According to PBEsol, PtAl₃ intermetallic (space group No. 194) (remark: doubtful) has a density of states within about 0.2 eV of the Fermi energy of 0.452 states/eV per atom.